First-principles data

At the r2SCAN level, orthorhombic KAg$_3$ZrSe$_2$S$_2$ in Cmm2, #35 shows a m$_e$* of 0.30 mₑ. According to vdW-DF-cx, trigonal Au$_6$GeBi$_2$ in P-3m1, #164 has a N(E) within ~0.2 eV of E$_F$ of 0.337 states/eV per atom. According to rVV10, a neutral vacant copper site (VCu) in tetragonal CaMg$_2$Cu$_4$ in I4/mmm, #139 (28-atom cell, from the pure elements) (remark: doubtful: it includes the strain energy of another functional's geometry) has an E$_f$ of 0.63 eV. At the PBEsol level, tetragonal NbRh$_5$In$_4$(101) in P4/mmm, #123 (11.9 Å film) shows a N(E) within ~0.2 eV of E$_F$ of 0.605 states/eV per atom. At the PBEsol level, the (010) surface of Ti2HfMoC4 in C2/m (4.6 Å film) shows an E$_{vac}$ − E$_F$ of 4.01 eV. According to HSE06, trigonal Pt$_4$Cu$_3$Al$_3$(11-20) in P3m1, #156 (6.2 Å film) has an E$_{vac}$ − E$_F$ of 4.69 eV. According to rVV10, a freestanding sheet of monoclinic TaTi$_2$Sn$_2$Se$_{10}$ in C2/m, #12 (2 layers) has a calculated VBM–CBM gap of 0.00 eV. At the BLYP level, monoclinic OsRuP$_4$(110) in P2/m, #10 (7.5 Å film) (remark: doubtful: it includes the strain energy of another functional's geometry) shows a surface energy of 1.03 J m-2. At the MGGAC level, an arsenic dopant on a tin site (AsSn) in tetragonal SrIr$_2$SnSb in P4/nmm, #129 (25% As) shows a N(E) within ~0.4 eV of E$_F$ of 0.514 states/eV per atom. According to r²SCAN+SOC, orthorhombic Ir$_4$MgCd$_2$Si in Amm2, #38 has a N(E) within ~0.4 eV of E$_F$ of 0.414 states/eV per atom. At the r2SCAN level, neutral antisite cadmium on the arsenic sublattice (CdAs) (8-fold site) in orthorhombic CsMg$_2$Cd$_2$As$_3$ in Pmmm, #47 (32-atom cell) (remark: doubtful) shows a cell spin magnetic moment of 0.481 μB and a largest atomic spin magnetic moment of 0.045 μB. According to r2SCAN, monoclinic SiGe$_5$O$_{12}$ in Cm, #8 (remark: doubtful) has a directional harmonic mean hole mass ⟨1/m$_h$*⟩⁻¹ of 3.949 mₑ. At the optPBE-vdW level, In3Te4 in R-3m shows a N(E) within ~0.4 eV of E$_F$ of 0.300 states/eV per atom. According to PBEsol, Hf4AuSnN2 in P-6m2 has an E$_f$ of -1.17 eV per atom. According to PBEsol, neutral antisite tin on the silicon sublattice (SnSi) in trigonal SnGeSi in P-3m1, #164 (24-atom cell, from the pure elements) has an E$_f$ of 0.03 eV. According to vdW-DF-cx, a gold dopant on a palladium site (AuPd) in orthorhombic Pd$_2$B in Pnnm, #58 (1 in 16) has a N(E) within ~0.4 eV of E$_F$ of 0.263 states/eV per atom. At the r²SCAN+SOC level, orthorhombic ordered HfZr$_{0.5}$Ti$_{0.5}$N(010) in Amm2, #38 (11.2 Å film) shows a N(E) within ~0.2 eV of E$_F$ of 0.719 states/eV per atom. At the LDA level, hexagonal Hf$_2$ZnC(10-10) in P6$_3$/mmc, #194 (8.4 Å film) (remark: doubtful: it includes the strain energy of another functional's geometry) shows a surface energy of 2.40 J m-2. At the HSE06 level, tetragonal V$_4$N$_3$(100) in I4/mmm, #139 (8.1 Å film) shows an E$_{vac}$ − E$_F$ of 3.32 eV. At the TM level, Rh substituting for Cu in CuCNS in P63mc (25% Rh) (remark: doubtful) shows a cell spin magnetic moment of 0.406 μB and a largest atomic spin magnetic moment of 0.302 μB. According to r2SCAN, rhombohedral Mg$_2$RuFeO$_6$ in R3, #146 has a cell length a of 5.081 Å and a c of 13.67 Å. According to HSE06, cubic V$_2$CrMn(110) in Fm-3m, #225 (8.1 Å film) (remark: doubtful: it includes the strain energy of another functional's geometry) has a surface energy of 3.50 J m-2. At the LDA level, a (110)-oriented film of Cs$_2$RbScF$_6$ (about 13 Å thick (on the ordered crystal's own axes)) shows a VBM depth below vacuum of 7.33 eV. According to PBEsol, a neutral O interstitial in BaCuAs in P213 (24-atom cell, from the pure elements) has an E$_f$ of -2.40 eV. At the HISS level, trigonal ordered BeHg$_{0.5}$Zn$_{0.5}$Te$_2$(11-20) in P3m1, #156 (8.3 Å film) shows a calculated minimum direct band gap of 2.748 eV. According to r²SCAN+SOC, a selenium dopant on a tellurium site (SeTe) in trigonal Hf$_3$S$_5$Te in P3m1, #156 (1 in 4) (remark: doubtful) has a N(E) within ~0.4 eV of E$_F$ of 0.158 states/eV per atom. At the optB86b-vdW level, Sn substituting for Pd in L12 PdCu3 in Pm-3m (1 in 8) shows a N(E) within ~0.4 eV of E$_F$ of 0.289 states/eV per atom. At the r²SCAN+SOC level, monoclinic Y$_6$ZnSe$_5$(010) in C2/m, #12 (6.1 Å film) shows an E$_{vac}$ − E$_F$ of 2.76 eV. At the HSE06+D3(BJ) level, MoReS3Se in Cm (remark: doubtful: it includes the strain energy of another functional's geometry) shows an E$_f$ of -0.66 eV per atom. At the r2SCAN level, a ruthenium dopant on an antimony site (RuSb) in enargite-type Cu$_3$SbS$_4$ (1 in 4) shows a N(E) within ~0.4 eV of E$_F$ of 0.287 states/eV per atom. At the LDA level, a (100) slab of monoclinic strontium selenite (SrSeO$_3$) in P2$_1$/m, #11 (12.6 Å film) shows a VBM depth below vacuum of 5.47 eV. According to PBEsol, trigonal NaLi$_2$LaP$_2$(11-20) in P-3m1, #164 (10.7 Å film) has a VBM depth below vacuum of 3.78 eV.